DFT results

formula & symmetry & theory & bulk elastic modulus [GPa] \\
\hline
orthorhombic CaMg$_2$CdN$_2$I$_2$ & Cmm2 & PET-OMat-S (machine-learned potential) & 39 \\
ZrSnGeSi3N8 & R3m & PET-MAD-S 1.6 (machine-learned potential) & 232 \\
Mn2STe & R3m & PET-OMat-S (machine-learned potential) & 26 \\
tetragonal TiNiSi$_2$ & P4/mmm & PET-OMat-S (machine-learned potential) & 144 \\
TaVN2 & P321 & PET-OMAD-S (machine-learned potential) & 296 \\
In4SbP3 & P-43m & GGA-PBE & 52 \\
HfZrV2H8 & R-3m & PET-OMat-S (machine-learned potential) & 142 \\
tetragonal Ag$_2$InGaTe$_4$ & I-4 & PET-OMat-S (machine-learned potential) & 38 \\
monoclinic CoCu$_5$ & P2/m & MACE-MPA-0 (machine-learned potential) & 139 \\
orthorhombic BaSrSnTiO$_6$ & Pmmm & GGA-PBEsol & 167 \\
cubic Na$_4$Br$_3$Cl & Pm-3m & GGA-PBE & 20 \\
orthorhombic NbMnB$_2$ & Amm2 & PET-OMat-S (machine-learned potential) & 237 \\